Simulation summary

1. Pd3Al (I4/mcm): PBEsol DOS within ~0.4 eV of E<sub>F</sub> 0.585 states/eV per atom
2. Ca<sub>4</sub>GeP (P4/mmm): r2SCAN+rVV10 DOS within ~0.4 eV of E<sub>F</sub> 0.358 states/eV per atom
3. NbNiSi (P4/nmm): TM DOS within ~0.4 eV of E<sub>F</sub> 0.690 states/eV per atom
4. AuIn (P4/nmm): SG4 DOS within ~0.4 eV of E<sub>F</sub> 0.289 states/eV per atom
5. ZrTi<sub>2</sub>C (C2/m): LDA DOS within ~0.4 eV of E<sub>F</sub> 0.971 states/eV per atom
6. Al<sub>2</sub>In<sub>3</sub>NAs<sub>4</sub> (Cm): PBEsol DOS within ~0.4 eV of E<sub>F</sub> 0.045 states/eV per atom, polycrystalline shear modulus in the Voigt-Reuss-Hill approximation 33.87 GPa, polycrystalline Young's modulus (Hill) 87.63 GPa, max. Γ phonon freq. (computed cell) 654.6 cm^-1, ΔE<sub>mix</sub> vs. Imm2 In<sub>5</sub>NAs<sub>4</sub> and Imm2 Al<sub>5</sub>NAs<sub>4</sub> -5.220 meV atom⁻¹, polycrystalline Poisson's ratio ν (Hill average) 0.294
7. Sr2TiRuO6 (Fm-3m): HSEsol (remark: doubtful: the run may have ended in a false, metastable or unconverged electronic or spin state) DOS within ~0.4 eV of E<sub>F</sub> 0.162 states/eV per atom, spin polarization P close to the Fermi level -100 %, max. Γ phonon freq. (computed cell) 1103 cm^-1
8. SnPbSi2Te6 (P312): HSE06 DOS within ~0.4 eV of E<sub>F</sub> 0.227 states/eV per atom